DFT results

With r²SCAN, we obtain for orthorhombic Al2CoY [Cmcm] a λ of 0.450 and an electron mean free path at 300 K of 3.927 nm. With r²SCAN, we obtain for orthorhombic ordered Hf0.5Ti0.5W3 [Cmmm] a λ of 0.456 and an electron mean free path at 300 K of 7.760 nm. With r²SCAN, we obtain for cubic CuBa4 [Pm-3m] (remark: doubtful) a λ of 0.193 and an electron mean free path at 300 K of 7.727 nm. Calculations on NbMo2 [Cmme] with r²SCAN yield a λ of 0.341 and an electron mean free path at 300 K of 12.13 nm. With r²SCAN, we obtain for orthorhombic Mo5Ta3 [Fmmm] (lattice parameters set to W3Mo5 values) a λ of 0.250 and an electron mean free path at 300 K of 18.85 nm. Calculations on orthorhombic AlAuTi [Immm] with r²SCAN yield a λ of 0.659 and an electron mean free path at 300 K of 2.889 nm. With PBEsol, we obtain for tetragonal CuCaO2 [P4/mmm] (-0.8% (110) biaxial strain) a λ of 0.112 and an electron mean free path at 300 K of 32.49 nm. Calculations on cubic AlAgSr2 [Fm-3m] (lattice parameters set to Sr2AgZn values) with r²SCAN yield a λ of 0.454 and an electron mean free path at 300 K of 4.545 nm. With r²SCAN, we obtain for cubic Cu4NiZr [F-43m] a λ of 0.168 and an electron mean free path at 300 K of 12.25 nm. Calculations on orthorhombic MoGeSi [Cmmm] with r²SCAN (remark: doubtful) yield a λ of 0.090 and an electron mean free path at 300 K of 33.79 nm. With r²SCAN, we obtain for orthorhombic RhRu2YB2 [Cmmm] a λ of 0.601 and an electron mean free path at 300 K of 4.062 nm. With r²SCAN, we obtain for monoclinic Ti2NiHfSi4 [Pm] a λ of 0.631 and an electron mean free path at 300 K of 2.702 nm. Calculations on monoclinic AgTe2S [Cm] with PBEsol (remark: doubtful) yield a λ of 0.959. With PBEsol, we obtain for orthorhombic InPt3 [Cmmm] a λ of 0.236 and an electron mean free path at 300 K of 10.61 nm. With r²SCAN, we obtain for orthorhombic hafnium monosilicide [Cmcm] a λ of 0.168 and an electron mean free path at 300 K of 20.44 nm. With PBEsol, we obtain for Sr2TiAlO6 [Fm-3m] (on the lattice of Sr2ZrAlO6) a λ of 0.200 and an electron mean free path at 300 K of 4.900 nm. Calculations on orthorhombic Cu2BaSi [Pmmn] (lattice parameters set to BaNi2Si values) with PBEsol yield a λ of 0.453 and an electron mean free path at 300 K of 6.207 nm. Calculations on monoclinic PtMg2 [C2/c] with r²SCAN yield a λ of 0.251 and an electron mean free path at 300 K of 17.31 nm. With r²SCAN, we obtain for monoclinic Mo5W [C2/m] a λ of 0.385 and an electron mean free path at 300 K of 13.43 nm. Calculations on Ru2PtNi [Cmmm] (+2.4% biaxial strain in the (100) plane) with r²SCAN yield a λ of 0.753 and an electron mean free path at 300 K of 2.839 nm. Calculations on SrAl2 [Imma] with r²SCAN yield a λ of 0.137 and an electron mean free path at 300 K of 22.72 nm. With r²SCAN, we obtain for IrPdCuAl [F-43m] a λ of 0.134 and an electron mean free path at 300 K of 24.69 nm. With PBEsol, we obtain for cubic Ag4PdY [F-43m] (lattice parameters set to CaPdAg4 values) a λ of 0.581 and an electron mean free path at 300 K of 5.511 nm. Calculations on TaW2VP4 [C2] with r²SCAN yield a λ of 0.273 and an electron mean free path at 300 K of 7.949 nm. Calculations on TiAg2In [F-43m] with r²SCAN yield a λ of 0.446 and an electron mean free path at 300 K of 4.457 nm. With r²SCAN, we obtain for cubic RhRuZr2 [Fm-3m] a λ of 0.680 and an electron mean free path at 300 K of 3.871 nm. Calculations on orthorhombic MoTa [Amm2] with PBEsol yield a λ of 0.326 and an electron mean free path at 300 K of 11.21 nm. With PBEsol, we obtain for NbZr3C4 [Pmmm] (on the lattice of NbTi3C4) a λ of 0.363 and an electron mean free path at 300 K of 12.80 nm. With r²SCAN, we obtain for cubic PtNbTa2 [Fm-3m] a λ of 0.914 and an electron mean free path at 300 K of 2.223 nm. With r²SCAN, we obtain for PdCuS2 [Pmna] a λ of 0.219 and an electron mean free path at 300 K of 9.193 nm. Calculations on BaSr [Pm-3m] with PBEsol yield a λ of 0.187 and an electron mean free path at 300 K of 14.16 nm. With r²SCAN, we obtain for cubic ZnBe2 [Fd-3m] a λ of 0.247 and an electron mean free path at 300 K of 20.88 nm.